First-principles data

| Formula | Method | Remark | Log10 of the desorption rate constant in s⁻¹ (200 °C) | Log10 of the desorption rate constant in s⁻¹ (300 °C) | Log10 of the desorption rate constant in s⁻¹ (400 °C) |
|---|---|---|---|---|---|
| HCOOH on Mo(111) | detailed balance with unit sticking on RPBE//rev-vdW-DF2 | the same calculation in rev-vdW-DF2 missed its lab check on binding energies | 7.7 | 9.3 | 10.4 |